First-principles data

Formula, Symmetry, Functional, Total magnetic moment per atom [μB/atom]
Y2Te2Se, R-3m, r2SCAN+rVV10, 0.00
Sn2GaMg6, P-62m, r²SCAN, 0.00
GeTe7S8O32, P1, HSE, 0.00
Zn5Ir3, Cmmm, r²SCAN, 0.00
RuTi7S24, P1, r2SCAN+rVV10, 0.06
ZrSe5, Cmcm, rev-vdW-DF2, 0.00
Ti4ON4, I4/m, r2SCAN+rVV10, 0.00
Ru3Ta, P-6m2, r²SCAN, 0.00